Sn3SSeTe (space group No. 156), neutral Sn vacancy (next to 3 S and 3 Se), 24-site supercell, all Δμ = 0 relative to the elemental phases / PET-OMat-S (machine-learned potential) / energy of formation: 0.6 eV
magnesium zinc oxide (MgZn2O3) (space group No. 146), neutral O vacancy (site 1 of 4), 24-site supercell, all Δμ = 0 relative to the elemental phases / PBE (remark: doubtful: it includes the strain energy of another functional's geometry) / energy of formation: 4.0 eV
GeSb2Se4 (space group R-3m), neutral Ge-on-Se antisite (next to 3 Ge and 3 Se), 28-atom cell, from the pure elements / PBEsol (remark: doubtful) / energy of formation: 0.2 eV
calcium cadmium fluoride (CaCdF4) (space group No. 166), neutral Cd interstitial, 24-site supercell, all Δμ = 0 relative to the elemental phases / PBEsol / energy of formation: 3.2 eV
Al5PAs3Sb (space group R3m), neutral As vacancy (site 1 of 3), 70-atom cell, from the pure elements / PBEsol (remark: doubtful) / energy of formation: 4.0 eV
In3NPSb (space group P3m1), neutral P vacancy, 24-atom cell, from the pure elements / WC (remark: doubtful: it includes the strain energy of another functional's geometry) / energy of formation: 1.1 eV
GeSi5N8 (space group No. 82), neutral N vacancy (next to 3 Si), 28-site supercell, all Δμ = 0 relative to the elemental phases / MACE-MPA-0 (machine-learned potential) / energy of formation: 4.3 eV
scandium gallium aluminum oxide (Sc2GaAlO6) (space group No. 146), neutral O vacancy (site 2 of 2), 40-site supercell, all Δμ = 0 relative to the elemental phases / PBE (remark: doubtful: it includes the strain energy of another functional's geometry) / energy of formation: 5.2 eV
Al3PAs2 (space group No. 156), neutral Al vacancy (next to 3 As and 1 P), 24-site supercell, all Δμ = 0 relative to the elemental phases / r2SCAN+D3(BJ) (remark: doubtful: it includes the strain energy of another functional's geometry) / energy of formation: 4.6 eV
intermetallic Fe6CoPt (space group No. 123), neutral Co vacancy, 32-site supercell, all Δμ = 0 relative to the elemental phases / PBEsol / energy of formation: 1.9 eV
In6PAs5 (space group Cm), neutral In vacancy (site 3 of 6), 36-atom cell, from the pure elements / r2SCAN+D3(BJ) (remark: doubtful: it includes the strain energy of another functional's geometry) / energy of formation: 4.1 eV
ferroelectric LiNbO3 (space group R3c), neutral Li interstitial, 40-atom cell, from the pure elements / PBEsol (remark: doubtful: it includes the strain energy of another functional's geometry) / energy of formation: -0.7 eV
tantalum molybdenum rhenium sulfide (TaMo2ReS8) (space group No. 25), neutral S vacancy (site 2 of 4), 24-site supercell, all Δμ = 0 relative to the elemental phases / PET-MAD-S 1.6 (machine-learned potential) (remark: doubtful: it includes the strain energy of another functional's geometry) / energy of formation: 2.9 eV
gallium aluminum phosphide (GaAl3P4) (space group No. 1), neutral P vacancy (site 2 of 4), 32-site supercell, all Δμ = 0 relative to the elemental phases / r2SCAN / energy of formation: 4.5 eV
intermetallic Ta7Nb (space group No. 229), neutral Ta on the Nb site, Ta-rich case, periodic cell with 32 atoms / MACE-MPA-0 (machine-learned potential) / energy of formation: 0.0 eV
silicon-I, neutral interstitial H, 32-site supercell, all Δμ = 0 relative to the elemental phases / PBE+D2 (remark: doubtful: it includes the strain energy of another functional's geometry) / energy of formation: 1.4 eV